r2SCAN predicts that a Ti_In center in Ga2In2P3As (space group Amm2) (1 of 8 replaced) has a lattice parameter along the a axis of 4.027 Å, a cell parameter along the b axis of 8.001 Å, a length of lattice vector c of 11.59 Å, an average bond length at the dopant site (4 nearest neighbors) of 2.465 Å and a lattice volume change on a per-atom basis of -0.771 %.

r2SCAN gives Ta substituting for Hf in HfZr3C2 (space group P-3m1) (25% Ta) a lattice parameter along the a axis of 6.608 Å, a length of lattice vector c of 5.385 Å, an average bond length at the dopant site (3 nearest neighbors) of 2.176 Å and a lattice volume change on a per-atom basis of -1.290 %.

r2SCAN gives Ag2SiSe3 (space group P21/c) a lattice parameter along the a axis of 6.861 Å, a cell parameter along the b axis of 6.968 Å, a length of lattice vector c of 13.84 Å and a ∠(a, c) of the conventional cell of 117.8 degrees.

r²SCAN+D3(BJ) predicts that a N_S center (next to 3 Mo) in Mo3TiS2Se6 (space group Cm) (1 of 4 replaced) has a lattice parameter along the a axis of 26.06 Å, a cell parameter along the b axis of 3.283 Å, a length of lattice vector c of 5.717 Å, an average bond length at the dopant site (3 nearest neighbors) of 1.987 Å and a lattice volume change on a per-atom basis of -0.661 %.

r2SCAN gives S substituting for O (site 3 of 3) in Ba6O5F (space group C2/m) (1 in 15) a lattice parameter along the a axis of 6.847 Å, a cell parameter along the b axis of 11.84 Å, a length of lattice vector c of 6.873 Å, an average bond length at the dopant site (6 nearest neighbors) of 2.975 Å and a lattice volume change on a per-atom basis of 3.128 %.

r2SCAN predicts that Ta substituting for Sc (site 2 of 2) in Sc2S3 (space group Fddd) (12.5% Ta) has a lattice parameter along the a axis of 7.279 Å, a cell parameter along the b axis of 10.28 Å, a length of lattice vector c of 22.04 Å, an average bond length at the dopant site (6 nearest neighbors) of 2.495 Å and a lattice volume change on a per-atom basis of -3.530 %.

rev-vdW-DF2 predicts that W2S3Se (space group Cm) has a lattice parameter along the a axis of 12.73 Å, a cell parameter along the b axis of 3.205 Å, a length of lattice vector c of 5.546 Å, a ρ_calc of 8.052 g/cc, a mean nearest-neighbor separation of 2.436 Å and a ∠(a, c) of the conventional cell of 98.23 degrees.

r2SCAN predicts that cadmium tin telluride (Cd3SnTe4) (space group I-42m) has a lattice parameter along the a axis of 6.730 Å and a length of lattice vector c of 13.40 Å.

PBEsol gives a Br_O center (site 1 of 2) in MnSr2AsO6 (space group I4/m) (1 of 24 replaced) a lattice parameter along the a axis of 5.363 Å, a length of lattice vector c of 8.322 Å, an average bond length at the dopant site (2 nearest neighbors) of 2.404 Å and a lattice volume change on a per-atom basis of 6.649 %.

r2SCAN gives Lu substituting for Sr (site 2 of 2) in α-SrSiO3 (space group C2/c) (1 in 6) a lattice parameter along the a axis of 12.29 Å, a cell parameter along the b axis of 7.025 Å, a length of lattice vector c of 10.83 Å, an average bond length at the dopant site (8 nearest neighbors) of 2.446 Å and a lattice volume change on a per-atom basis of -2.792 %.

r2SCAN gives a Pb_In center in titanium indium nitride (Ti4InN) (space group P21/m) (1 of 4 replaced) a lattice parameter along the a axis of 4.434 Å, a cell parameter along the b axis of 5.841 Å, a length of lattice vector c of 7.410 Å, an average bond length at the dopant site (13 nearest neighbors) of 3.025 Å and a lattice volume change on a per-atom basis of 0.577 %.

r2SCAN gives La3Au2Cu4 intermetallic (space group C2/m) a lattice parameter along the a axis of 11.00 Å, a cell parameter along the b axis of 4.381 Å and a length of lattice vector c of 8.655 Å.

PBEsol predicts that a slab model of the (110) surface of PdAuIn2 intermetallic (ca. 12 Å thick) has a lattice parameter along the a axis of 4.693 Å, a cell parameter along the b axis of 6.638 Å, a mean nearest-neighbor separation of 2.809 Å and an out-of-plane distance between the outermost atoms of 9.846 Å.

PBEsol gives a Mn_Fe center in FePt2Cu intermetallic (space group Pmmm) (1 of 8 replaced) a lattice parameter along the a axis of 3.567 Å, a cell parameter along the b axis of 3.872 Å, a length of lattice vector c of 3.892 Å, an average bond length at the dopant site (12 nearest neighbors) of 2.682 Å and a lattice volume change on a per-atom basis of 0.280 %.

r2SCAN gives Au substituting for Pt (site 2 of 3) in SrPt3 (space group C2/m) (1 in 27) a lattice parameter along the a axis of 9.502 Å, a cell parameter along the b axis of 5.487 Å, a length of lattice vector c of 9.452 Å, an average bond length at the dopant site (6 nearest neighbors) of 2.763 Å and a lattice volume change on a per-atom basis of 0.380 %.

r2SCAN predicts that a Sb_Pt center in platinum telluride (Pt2Te3) (space group R-3c) (1 of 12 replaced) has a lattice parameter along the a axis of 6.970 Å, a length of lattice vector c of 18.43 Å, an average bond length at the dopant site (6 nearest neighbors) of 3.008 Å and a lattice volume change on a per-atom basis of 3.094 %.

r2SCAN predicts that a C_N center in Hf5BN4 (space group I4/m) (1 of 12 replaced) has a lattice parameter along the a axis of 7.274 Å, a length of lattice vector c of 4.574 Å, an average bond length at the dopant site (6 nearest neighbors) of 2.280 Å and a lattice volume change on a per-atom basis of 0.524 %.

r2SCAN gives a Br_S center (next to 4 Mg) in Cd3Mg3S2Se4 (space group P3m1) (1 of 8 replaced) a lattice parameter along the a axis of 4.257 Å, a length of lattice vector c of 20.53 Å, an average bond length at the dopant site (4 nearest neighbors) of 2.798 Å and a lattice volume change on a per-atom basis of 1.814 %.

r2SCAN gives TiNbVIr intermetallic (space group F-43m) a lattice parameter along the a axis of 6.203 Å, a ρ_calc of 10.68 g/cc, a mean nearest-neighbor separation of 2.686 Å and a shortest interatomic distance d_min of 2.686 Å.

r2SCAN predicts that a Sn_As center in Mg2BaAs2O8 (space group R-3) (1 of 8 replaced) has a lattice parameter along the a axis of 5.055 Å, a length of lattice vector c of 22.93 Å, an average bond length at the dopant site (4 nearest neighbors) of 1.952 Å and a lattice volume change on a per-atom basis of -0.041 %.

r2SCAN gives Pd substituting for Ni in ScNi2B (space group P3212) (1 in 18) a lattice parameter along the a axis of 4.864 Å, a length of lattice vector c of 7.134 Å, an average bond length at the dopant site (2 nearest neighbors) of 2.063 Å and a lattice volume change on a per-atom basis of 1.275 %.

r2SCAN predicts that Ti2MoNi intermetallic (space group Fm-3m) has a lattice parameter along the a axis of 6.132 Å, a ρ_calc of 7.211 g/cc, a mean nearest-neighbor separation of 2.655 Å and a mean separation ⟨d⟩ between nickel and its 8 closest neighbors of 2.655 Å.

r2SCAN predicts that iron nickel silicide (FeNi14Si) (space group P4/mmm) has a lattice parameter along the a axis of 4.938 Å and a length of lattice vector c of 6.937 Å.

PBEsol predicts that a Hg_Al center in UCoAl intermetallic (space group P-62m) (1 of 9 replaced) has a lattice parameter along the a axis of 6.474 Å, a length of lattice vector c of 3.999 Å, an average bond length at the dopant site (12 nearest neighbors) of 2.896 Å and a lattice volume change on a per-atom basis of 1.390 %.